Simulation summary

We ran DFT-PBE on Sn3PO4F3 (R3) (under uniaxial strain of -0.8% in the [1-100] direction) and found that its energy relative to the unstrained structure is 0.207 meV atom⁻¹ and its uniaxial stress (tension positive) is -0.155 GPa.
We ran DFT-PBEsol on SnZn3Hf4O12 (Im-3) (+1.6% uniaxial strain along [110]) and found that its energy relative to the unstrained structure is 1.819 meV atom⁻¹ and its uniaxial stress (tension positive) is 3.282 GPa.
When PdNiAg2 (Pmmm) (biaxial ε_∥ = +0.8%, (010) plane) is calculated with SevenNet-l3i5 (machine-learned potential), the energy relative to the unstrained structure is 0.840 meV atom⁻¹ and the average in-plane normal stress (+ tensile, − compressive) is 1.034 GPa.
We ran GFN1-xTB (tight binding) on Ge2Si (P3m1) (biaxial ε_∥ = +1.5%, (0001) plane) and found that its energy relative to the unstrained structure is 4.773 meV atom⁻¹ and its average in-plane normal stress (+ tensile, − compressive) is 2.110 GPa.
When LiMg2 (P63/mmc) (under uniaxial strain of +1% in the [0001] direction) is calculated with MEAM (force field), the energy relative to the unstrained structure is 0.250 meV atom⁻¹ and the uniaxial stress (tension positive) is 0.347 GPa.
We ran optB88-vdW on γ-phosphorus(V) nitride (Imm2) (under uniaxial strain of -2.4% in the [001] direction) and found that its energy relative to the unstrained structure is 3.205 meV atom⁻¹ and its uniaxial stress (tension positive) is -4.778 GPa.
We ran DFT-PBE on CdZnSn2Sb4 (I-4) (under uniaxial strain of -3% in the [100] direction) and found that its energy relative to the unstrained structure is 3.295 meV atom⁻¹ and its uniaxial stress (tension positive) is -0.990 GPa.
When Sr2Pd5Cd5 (P-6m2) (-1.2% biaxial strain in the (0001) plane) is calculated with PET-OMAD-S (machine-learned potential), the energy relative to the unstrained structure is 2.509 meV atom⁻¹ and the average in-plane normal stress (+ tensile, − compressive) is -1.656 GPa.
When cubic double perovskite Cs2NaBiI6 (biaxial ε_∥ = -1.5%, (111) plane) is calculated with PET-MAD-S 1.6 (machine-learned potential), the energy relative to the unstrained structure is 1.420 meV atom⁻¹ and the average in-plane normal stress (+ tensile, − compressive) is -0.343 GPa.
When LaBCO (Ba2LaCu3O7) (Pmmm) (biaxial ε_∥ = -0.8%, (001) plane) is calculated with CHGNet 0.3.0 (machine-learned potential), the energy relative to the unstrained structure is 1.110 meV atom⁻¹ and the average in-plane normal stress (+ tensile, − compressive) is -1.577 GPa.
We ran DFT-PBEsol on Sr2HfTiO6 (Pmm2) (biaxial ε_∥ = -1.2%, (001) plane) and found that its energy relative to the unstrained structure is 4.170 meV atom⁻¹ and its average in-plane normal stress (+ tensile, − compressive) is -4.081 GPa.
We ran PET-MAD-S 1.6 (machine-learned potential) on a sheet of ZrPI (+1% biaxial strain in its plane) and found that its energy relative to the unstrained structure is 1.987 meV atom⁻¹ and its mean in-plane stress (σ_xx + σ_yy)/2 (negative in compression) is 0.701 N/m.
We ran DFT-PBE on Na4AuCuP2 (C2/m) (-1.5% biaxial strain in the (100) plane) and found that its energy relative to the unstrained structure is 1.958 meV atom⁻¹ and its average in-plane normal stress (+ tensile, − compressive) is -0.957 GPa.
We ran DFT-PBE on Ge2SiN4 (P21/m) (biaxial ε_∥ = +1.5%, (001) plane) (remark: doubtful) and found that its energy relative to the unstrained structure is 5.935 meV atom⁻¹.
When PAsO4 (Pnma) (biaxial ε_∥ = -1.6%, (001) plane) is calculated with r2SCAN+rVV10, the energy relative to the unstrained structure is 2.444 meV atom⁻¹ and the average in-plane normal stress (+ tensile, − compressive) is -2.004 GPa.
We ran DFT-r2SCAN on CuPt-ordered InGaSb2 (R3m) (-1.5% biaxial strain in the (0001) plane) and found that its energy relative to the unstrained structure is 4.904 meV atom⁻¹ and its average in-plane normal stress (+ tensile, − compressive) is -1.656 GPa.